Simulation summary

Calculations on the P-C pair (P_Si–C_Si) in alpha-quartz silicon(IV) oxide (space group P3₂21) (charge 0, spin 1/2, about C1 symmetry, nucleus: Si with 4 O at 1.61 to 1.62 Å, 2.89 Å from the atom with the most spin) with PBEsol on HSE06 geometries (remark: this charge is never the stable one; the isotropic part lacks core polarization) yield an isotropic hyperfine interaction with the ²⁹Si nucleus of -14.0 MHz and a silicon-29 dipolar hyperfine coupling constant (A∥ − A_iso)/2 of -2.15 MHz. Calculations on the In–vacancy pair (Vac_Si–In_Si) in diamond cubic elemental silicon (space group Fd3̄m) (charge -2, spin 1/2, about C2h symmetry, nucleus: Si with 4 Si at 2.36 to 2.38 Å, 3.94 Å from the atom with the most spin, mean of 4 alike) with DD-PBE0 on HSE06 geometries (remark: the isotropic part lacks core polarization) yield an isotropic hyperfine interaction with the ²⁹Si nucleus of -8.95 MHz and a silicon-29 dipolar hyperfine coupling constant (A∥ − A_iso)/2 of -1.33 MHz.